We ran rev-vdW-DF2 on a (112)-oriented surface of tetragonal Al2Cu (I4/mcm) (outer planes as cut: Al/Al/Al2Cu2/Al at depths of 0.0/0.8/1.4/2.1 Å, axes: 6.0 × 6.0 × 4.9 Å) (remark: not checked against measurements) and found that its surface formation energy (at mid-range chemical potentials) is 1.17 J m⁻², its surface formation energy (Al-poor limit) is 1.18 J m⁻² and its surface formation energy (Al-rich limit) is 1.16 J m⁻². When the reaction MoCl5 → MoCl4* + Cl* at a full inhibitor layer of aniline (bound by aniline → C6H6N* + H*; 4.5 per nm²) on bare C54-TiSi2(001) slab (1.57 nm² cell, gas at 10 Pa) is calculated with transition-state theory on rev-vdW-DF2//r2SCAN+rVV10 (remark: not checked against measurements; from a constrained structure, not a true saddle; its electronic state is in doubt; other bonds change too; the adsorbed precursor is ionized, so this holds only at about one per cell; the inhibitors move aside, over an unknown barrier; the slab has a lower form; the top may be a constrained point on the way into the layer; with estimated vibrations), the log10 of the surface reaction rate constant relative to the adsorbed state, k in s⁻¹, T = 400 °C is -6.7. We ran ωB97M-V/SMD//B3LYP-D4 with no outer waters on the monoanion [Fe(CN)4(H2O)2]⁻ in water solution (octahedral, doublet, ligand bound by 4 C; ligand, in any protonation state: cyanide) and found that its q_IAO(Fe) is 1.09 e, its average charge of one CN ligand from intrinsic atomic orbital analysis is -0.61 e, its mean net charge per inner-sphere water molecule in the intrinsic atomic orbital basis is 0.18 e, its q_IAO(most positive H) is 0.444 e and its spin population at the Fe center is 1.09. We ran HSE06 (partly with r2SCAN force constants) + T-matrix and Boltzmann transport on a P-on-C substitution in 4H-SiC (4H polytype, quasi-cubic (k) C site, charge +1, no free-carrier scattering, averaged over directions) (remark: the same calculation in r2SCAN missed its lab check on dopants that give free carriers; the defect's scattering is probably a little low) and found that its number density of defects degrading the 300 K lattice thermal conductivity by 10% is 1.2e+19 cm⁻³ and its number density of defects degrading the 300 K lattice thermal conductivity by 50% is 3e+20 cm⁻³.